According to DFT-PBE, rhombohedral KYF4 (space group R-3m) has a conduction-band effective mass of 0.56 mₑ. At the DFT-PBE level, monoclinic GeSiN2O (space group P21) (-1.5% biaxial strain in the (100) plane) shows a conduction-band effective mass of 0.43 mₑ. According to DFT-PBEsol, Ba3Si6N4O9 (space group P3) (+3% biaxial strain in the (0001) plane) has a conduction-band effective mass of 0.42 mₑ. At the DFT-PBE level, monoclinic Sn2Ge2SeTe3 (space group Cm) (-3% uniaxial strain along [001]) (remark: doubtful: the gap is so narrow that the bands may be inverted) shows a conduction-band effective mass of 0.15 mₑ. At the DFT-PBE level, ZrTi3O8 (space group P1) (-0.5% biaxial strain in the (001) plane) shows a conduction-band effective mass of 0.74 mₑ. At the DFT-PBE level, rhombohedral Mg2Zn3O5 (space group R3m) (at 8 GPa) shows a conduction-band effective mass of 0.24 mₑ. According to r2SCAN+D3(BJ), moschelite (HgI) (+0.75% uniaxial strain along [100]) has a conduction-band effective mass of 0.21 mₑ. According to DFT-r2SCAN, rhombohedral MgZn4O5 (space group R3m) (+0.5% biaxial strain in the (0001) plane) has a conduction-band effective mass of 0.22 mₑ. At the DFT-PBE level, tetragonal LiCr2InF8 (space group I422) (+2.4% biaxial strain in the (001) plane) shows a conduction-band effective mass of 0.74 mₑ. According to DFT-r2SCAN, monoclinic LaBi5Al2O12 (space group Cm) has a conduction-band effective mass of 0.61 mₑ. According to LDA+U, tetragonal Cs2CuSbF6 (space group P4/mmm) has a conduction-band effective mass of 0.42 mₑ. At the WC level, rhombohedral LaYAl2O6 (space group R32) shows a conduction-band effective mass of 1.25 mₑ.